compound; space group; case; functional; remark; surface energy [J/m²]
(010) ordered Sc0.25In0.5Ga0.25N surface; C2/m; 4.8 Å thin film; AM05; doubtful: it includes the strain energy of another functional's geometry; 2.1
Sc2Ni2Si; Immm; (100) surface, 5.8 Å film; DFT-PBEsol; -; 1.9
(10-10) Ni3Mg2P surface; P63/mmc; 4.2 Å thin film; DFT-PBEsol; -; 1.7
Cu3In2; P-3m1; (0001) surface, 16.1 Å film; r²SCAN+rVV10; -; 1.3
(11-20) SnGaZr4C2 surface; P-6m2; 5.0 Å thin film; DFT-HSE06; doubtful: it includes the strain energy of another functional's geometry; 2.1
RuIr; Pmma; (001) surface, 4.7 Å film; DFT-HSE06; doubtful: it includes the strain energy of another functional's geometry; 2.9
Mg2ZnSSe2; Cmc21; (100) surface, 12.3 Å film; PET-OMat-S (machine-learned potential); -; 0.4
(11-20) CuBa2LiP2 surface; P-6m2; 4.3 Å thin film; HISS; doubtful: it includes the strain energy of another functional's geometry; 0.6